Compound & Case & Theory & Share of the assigned vibration in the band [%] \\
\hline
α-cristobalite SiO2(101) with 4.9 single silanols per nm² & band of the bend of OH bonded to Si (mixed with the Si-O stretch of OH bonded to Si; motion of the slab's own bonds; the higher in wavenumber of 2 such; one mode per cell) at the reacting site before the step O-HfCl3* + Me2NNH2 → O-HfCl2(NHNMe2)* + HCl (earlier: HfCl4 binds at O-H and loses Cl as HCl), 1.6 nm² cell & r2SCAN+rVV10 & 52 \\